Ba6P2Br3Cl (space group C2/m)
functional: r²SCAN+rVV10
absorption cross section per unit volume of a small sphere in water from 400 to 700 nm: 9.0 μm²/μm³
absorption cross section per unit volume of a small sphere in water from 700 to 1350 nm: 24 μm²/μm³

Ba2Pd3ZnSn4 (space group P-4m2)
functional: r2SCAN
absorption cross section per unit volume of a small sphere in water from 400 to 700 nm: 29 μm²/μm³
absorption cross section per unit volume of a small sphere in water from 700 to 1350 nm: 6.2 μm²/μm³

PdCuAu2 (space group Fm-3m)
functional: r2SCAN
absorption cross section per unit volume of a small sphere in water from 400 to 700 nm: 24 μm²/μm³
absorption cross section per unit volume of a small sphere in water from 700 to 1350 nm: 5.0 μm²/μm³

Ag4Au2In (space group C2/m)
functional: r2SCAN
absorption cross section per unit volume of a small sphere in water from 400 to 700 nm: 28 μm²/μm³
absorption cross section per unit volume of a small sphere in water from 700 to 1350 nm: 3.2 μm²/μm³

YAu4Bi (space group P6/mmm)
functional: r2SCAN
absorption cross section per unit volume of a small sphere in water from 400 to 700 nm: 23 μm²/μm³
absorption cross section per unit volume of a small sphere in water from 700 to 1350 nm: 3.4 μm²/μm³

H2Te (space group P21/m)
functional: r²SCAN+rVV10
absorption cross section per unit volume of a small sphere in water from 400 to 700 nm: 15 μm²/μm³
absorption cross section per unit volume of a small sphere in water from 700 to 1350 nm: 1.5 μm²/μm³

Ca2PdZn7 (space group P-4m2)
functional: r2SCAN
absorption cross section per unit volume of a small sphere in water from 400 to 700 nm: 27 μm²/μm³
absorption cross section per unit volume of a small sphere in water from 700 to 1350 nm: 2.3 μm²/μm³

Sc2AuZn (space group Pmmn)
functional: r2SCAN
absorption cross section per unit volume of a small sphere in water from 400 to 700 nm: 18 μm²/μm³
absorption cross section per unit volume of a small sphere in water from 700 to 1350 nm: 8.4 μm²/μm³

SrCaPt2Zn (space group Imm2)
functional: r2SCAN
absorption cross section per unit volume of a small sphere in water from 400 to 700 nm: 22 μm²/μm³
absorption cross section per unit volume of a small sphere in water from 700 to 1350 nm: 9.3 μm²/μm³

LaPt3In3 (space group P63/m)
functional: r2SCAN
absorption cross section per unit volume of a small sphere in water from 400 to 700 nm: 20 μm²/μm³
absorption cross section per unit volume of a small sphere in water from 700 to 1350 nm: 5.0 μm²/μm³

Ti4RuAg (space group P4/mmm)
functional: r2SCAN
absorption cross section per unit volume of a small sphere in water from 400 to 700 nm: 11 μm²/μm³
absorption cross section per unit volume of a small sphere in water from 700 to 1350 nm: 3.7 μm²/μm³

Sr3Cu2Sn7 (space group Cmmm)
functional: r2SCAN
absorption cross section per unit volume of a small sphere in water from 400 to 700 nm: 18 μm²/μm³
absorption cross section per unit volume of a small sphere in water from 700 to 1350 nm: 4.3 μm²/μm³

Hf2TiAlC (space group P4/mmm)
functional: r2SCAN
absorption cross section per unit volume of a small sphere in water from 400 to 700 nm: 8.1 μm²/μm³
absorption cross section per unit volume of a small sphere in water from 700 to 1350 nm: 5.7 μm²/μm³

Zr2RhAu3 (space group P4mm)
functional: r2SCAN
absorption cross section per unit volume of a small sphere in water from 400 to 700 nm: 8.7 μm²/μm³
absorption cross section per unit volume of a small sphere in water from 700 to 1350 nm: 4.8 μm²/μm³

SrPb2Sb2 (space group R-3m)
functional: r²SCAN+rVV10
absorption cross section per unit volume of a small sphere in water from 400 to 700 nm: 6.5 μm²/μm³
absorption cross section per unit volume of a small sphere in water from 700 to 1350 nm: 1.7 μm²/μm³

Pd8In2As (space group Immm)
functional: r2SCAN
absorption cross section per unit volume of a small sphere in water from 400 to 700 nm: 21 μm²/μm³
absorption cross section per unit volume of a small sphere in water from 700 to 1350 nm: 5.2 μm²/μm³

Hf3Zr2In2 (space group C2/m)
functional: r2SCAN
absorption cross section per unit volume of a small sphere in water from 400 to 700 nm: 15 μm²/μm³
absorption cross section per unit volume of a small sphere in water from 700 to 1350 nm: 4.9 μm²/μm³

BaMg2In3 (space group Cmcm)
functional: r2SCAN
absorption cross section per unit volume of a small sphere in water from 400 to 700 nm: 13 μm²/μm³
absorption cross section per unit volume of a small sphere in water from 700 to 1350 nm: 4.0 μm²/μm³

ScTi3 (space group Pmmn)
functional: r2SCAN
absorption cross section per unit volume of a small sphere in water from 400 to 700 nm: 13 μm²/μm³
absorption cross section per unit volume of a small sphere in water from 700 to 1350 nm: 4.1 μm²/μm³

YRu2RhGa4 (space group R-3m)
functional: r2SCAN
absorption cross section per unit volume of a small sphere in water from 400 to 700 nm: 16 μm²/μm³
absorption cross section per unit volume of a small sphere in water from 700 to 1350 nm: 5.1 μm²/μm³

TbNb6Sn6 (space group P6/mmm)
functional: r2SCAN
absorption cross section per unit volume of a small sphere in water from 400 to 700 nm: 13 μm²/μm³
absorption cross section per unit volume of a small sphere in water from 700 to 1350 nm: 4.6 μm²/μm³

Ca3PdGe3 (space group Cmcm)
functional: r2SCAN
absorption cross section per unit volume of a small sphere in water from 400 to 700 nm: 18 μm²/μm³
absorption cross section per unit volume of a small sphere in water from 700 to 1350 nm: 4.4 μm²/μm³

SrPtP (space group P213)
functional: r2SCAN
absorption cross section per unit volume of a small sphere in water from 400 to 700 nm: 16 μm²/μm³
absorption cross section per unit volume of a small sphere in water from 700 to 1350 nm: 8.3 μm²/μm³

Sc2SbSe (space group P-6m2)
functional: r2SCAN
absorption cross section per unit volume of a small sphere in water from 400 to 700 nm: 15 μm²/μm³
absorption cross section per unit volume of a small sphere in water from 700 to 1350 nm: 8.1 μm²/μm³

Ir2InB2 (space group I4/mmm)
functional: r2SCAN
absorption cross section per unit volume of a small sphere in water from 400 to 700 nm: 9.5 μm²/μm³
absorption cross section per unit volume of a small sphere in water from 700 to 1350 nm: 6.2 μm²/μm³

La2ScInO (space group P4/mmm)
functional: r2SCAN
absorption cross section per unit volume of a small sphere in water from 400 to 700 nm: 20 μm²/μm³
absorption cross section per unit volume of a small sphere in water from 700 to 1350 nm: 5.4 μm²/μm³

SrAg2Au (space group Cmcm)
functional: r2SCAN
absorption cross section per unit volume of a small sphere in water from 400 to 700 nm: 27 μm²/μm³
absorption cross section per unit volume of a small sphere in water from 700 to 1350 nm: 5.0 μm²/μm³

La2TiPt4Si3 (space group P-4m2)
functional: r2SCAN
absorption cross section per unit volume of a small sphere in water from 400 to 700 nm: 15 μm²/μm³
absorption cross section per unit volume of a small sphere in water from 700 to 1350 nm: 7.9 μm²/μm³

SrY2S3 (space group Immm)
functional: r2SCAN
absorption cross section per unit volume of a small sphere in water from 400 to 700 nm: 43 μm²/μm³
absorption cross section per unit volume of a small sphere in water from 700 to 1350 nm: 13 μm²/μm³

MgRhIr2B (space group P4/mmm)
functional: r2SCAN
absorption cross section per unit volume of a small sphere in water from 400 to 700 nm: 12 μm²/μm³
absorption cross section per unit volume of a small sphere in water from 700 to 1350 nm: 5.7 μm²/μm³

KHg2-type SrAl2
functional: r2SCAN
absorption cross section per unit volume of a small sphere in water from 400 to 700 nm: 10 μm²/μm³
absorption cross section per unit volume of a small sphere in water from 700 to 1350 nm: 3.7 μm²/μm³

Sc4GaTeSe2 (space group P2/m)
functional: r2SCAN
absorption cross section per unit volume of a small sphere in water from 400 to 700 nm: 22 μm²/μm³
absorption cross section per unit volume of a small sphere in water from 700 to 1350 nm: 8.7 μm²/μm³